Computed values

B2 CaPd by LDA => V/N 20.0 Å3/atom
rhombohedral As2 S1 Te2 (R-3m) by PET-OMat-S+D3(BJ) (machine-learned potential) => formation enthalpy -0.09 eV atom⁻¹
delta-tungsten carbide, under biaxial strain of +1.5% in the (11-20) plane by HSE06 => computed bandgap 0.00 eV [experiment: unstrained WC (P-6m2): band gap = 0 eV (a metal, no gap)]
BaIrGa2 (R-3m) by HSE12s => density of states within about 0.2 eV of the Fermi energy 0.604 states/eV per atom, mean Fermi velocity ⟨v_F⟩ 5.420 10⁵ m/s